With DFT (PBEsol), we obtain for diffusion of the pair of substitutional Ag and a vacancy on Al sites along the Σ3 (111)[1-10] symmetric tilt grain boundary in CsCl-type IrAl (remark: not checked against measurements) a diffusion barrier along [11̄0] of 1.86 eV, a diffusion barrier along [112̄] of 1.86 eV, an excess migration barrier over bulk for the easiest direction of -0.95 eV and a migration barrier in the easiest direction minus the bulk's, plus the segregation energy of 0.14 eV.

With rev-vdW-DF2, we obtain for Rh(CH2CHCH2)3 adsorbed on Rh(211) precovered with 2.2 CH2CHCH2 per nm² (1.78 nm² cell) (remark: this method missed its lab check on clean surfaces) an E_ads (negative if bound) of -2.15 eV.

With rev-vdW-DF2, we obtain for SiH₄ on the Ir(111) surface at a hexafluoroacetylacetonate precoverage of 1.9 nm⁻² (1.61 nm² cell, hfac: hexafluoroacetylacetonate) (remark: it may split as it lands) a length of the Si–H bond in the adsorbed state of 1.49 Å.

Calculations on oxidation by aqueous H₂O₂ of the Ge–H bond in SiGe modeled as a Ge(SiH₃)₂(OH)–H cluster (3 further explicit waters, etchant at 1 mol/L, multistep oxidation) with ωB97M-V/SMD//B3LYP-D4 (remark: this method missed its lab check; probably too high, as this functional overestimates saddles with a long O-O bond; ωB97M-V's barriers for Ge and SiGe are far above those from measured etch rates) yield a ΔG‡ at 25 °C (maximum rise in G from the reactants or any prior minimum) of 151.7 kJ/mol, a log10 of the per-bond transition state theory rate in s⁻¹ at 25 °C in 1 M etchant of -13.8 and a log10 of the bimolecular Eyring rate constant per bond (L mol⁻¹ s⁻¹, 25 °C, dilute limit) of -13.8.